compound  symmetry  system  theory  remark  result
4H-NbSe2  P-6m2  Si substituting for Se (site 4 of 4), 3.12% Si  rVV10  doubtful: the cells may differ in a second way, such as a distortion that only some of them made, so their differences needn't come from the stated change  density of states within about 0.4 eV of the Fermi level 0.689 states/eV per atom
Ti2VC3  I4/mmm  (100) surface, 9.0 Å film  HSE06  -  work function 3.98 eV
Sr2CuAgZn  Cm  -  r2SCAN  -  density of states within about 0.4 eV of the Fermi level 0.498 states/eV per atom; shear modulus (Hill average) 14.80 GPa; Young's modulus (Hill average) 38.44 GPa; energy of mixing from Sr2Cu2Zn and Sr2Ag2Zn in the Immm structure 10.18 meV/atom; Poisson's ratio (Hill average) 0.299; longitudinal speed of sound in a polycrystal 3.123 km/s
CaPd4In2  -  (100) film, about 8 Å thick (on the ordered crystal's own axes), with Pb for the outermost In  HISS  -  calculated band gap 0.00 eV
NiPTa  Pnma, #62  -  HISS  -  calculated band gap 0.00 eV
ordered CaAl0.5Ga1.5B2O7  R3, #146  -  PBEsol  -  volume 13.6 Å³ per atom
SiTa2  I4/mcm, #140  Li replacing Si, substitution level 1/8  r2SCAN  -  density of states within about 0.4 eV of the Fermi level 0.553 states/eV per atom
InLaPd6  P4/mmm, #123  Hg replacing In, substitution level 1/4  PET-OMat-S (machine-learned potential)  -  substitution energy 1.28 eV
ordered BaAgAs0.5Sb0.5(11-20)  P-6m2, #187  9.4 Å thin film  HSE06  -  electron affinity 2.70 eV
Br4Cl2ReTl2(001)  C2/m, #12  11.8 Å thin film  r2SCAN  not the ground state  largest spin moment on one atom 2.028 μB
SbSc5Se4  Immm, #71  -  MACE-MPA-0 (machine-learned potential)  -  bulk modulus 68 GPa
Sc2Ge2Se5  Cm  -  PET-OMat-S (machine-learned potential)  -  lowest optical phonon at the zone centre (negative if imaginary) 20.49 cm⁻¹
CsLaTe2(11-20)  R3m, #160  4.7 Å thin film  HISS  -  calculated smallest direct gap 3.270 eV
In4PdPt2(10-11)  R-3m, #166  3.6 Å thin film  HISS  doubtful: it includes the strain energy of another functional's geometry  surface energy 0.79 J/m²
CaSc2O4  Cmcm  In substituting for Ca, 1 in 6  r2SCAN  -  substitution energy 5.42 eV
W4Rh5Zn  P4/mmm  -  HISS  -  calculated band gap 0.00 eV
GeNiO3  R-3, #148  -  PET-OMat-S (machine-learned potential)  -  elastic constant C44 82.54 GPa; Poisson's ratio (Hill average) 0.280; longitudinal speed of sound in a polycrystal 7.181 km/s; transverse speed of sound in a polycrystal 3.973 km/s; elastic Debye temperature 612.3 K
rhombohedral BaO3Ti  -  Rb replacing Ba, substitution level 1/9  PBEsol  doubtful  net spin moment of the cell 0.970 μB
In9MgY2  P4/mmm, #123  neutral Y vacancy, 24-atom supercell, referenced to the pure elements  PBEsol  -  formation energy 2.29 eV
cubic perovskite F3KV  -  Rb replacing K, substitution level 1/8  PBEsol+DMFT  not the ground state  largest lasting moment of a d shell in the paramagnet 2.971 μB; largest instantaneous moment of a d shell 3.004 μB
Sc6Ir5Pt  Cmmm  neutral Sc-on-Ir antisite (site 3 of 3), 36-atom cell  r2SCAN+D3(BJ)+SOC  -  density of states within about 0.4 eV of the Fermi level 0.438 states/eV per atom
Cu2Ni4Pt  P-1, #2  -  EAM (force field)  -  bulk modulus 185 GPa
Cs3F2Cl  P-3m1  -  HSE06  -  calculated band gap 6.28 eV
GeTiY(100)  I4/mmm, #139  6.0 Å thin film  r2SCAN+rVV10  -  calculated band gap 0.00 eV
Co7Ni2  P-31m, #162  neutral Ni vacancy, calculated in a cell of 27 atoms  r2SCAN+rVV10  -  density of states within about 0.4 eV of the Fermi level 0.906 states/eV per atom; spin polarisation near the Fermi level -67.01 %; net spin moment of the cell 42.35 μB; largest spin moment on one atom 2.068 μB
AsCdSbSn  I212121, #24  -  PET-MAD-S 1.6 (machine-learned potential)  -  bulk modulus 47 GPa
Ba3O7Sc2  I4/mmm, #139  -  r2SCAN  -  density of states within about 0.4 eV of the Fermi level 0.949 states/eV per atom
TiNb3C2N2  I4/mmm  -  HSE06  -  calculated band gap 0.00 eV
GeHfNiSiZr  Cm, #8  -  BEEF-vdW  doubtful: it includes the strain energy of another functional's geometry  formation energy -0.80 eV per atom
CoFe2Ni3(010)  Cmmm, #65  15.7 Å thin film  WC  doubtful: it includes the strain energy of another functional's geometry  surface energy 2.96 J/m²
Li4Ba2SrCaP4  C2/m  -  SevenNet-0 (machine-learned potential)  -  formation energy -0.97 eV per atom
AlB2-type B2Mg  P6/mmm, #191  Nb replacing Mg, substitution level 1/8  PBEsol+DMFT  -  largest lasting moment of a d shell in the paramagnet 0.239 μB; largest instantaneous moment of a d shell 1.704 μB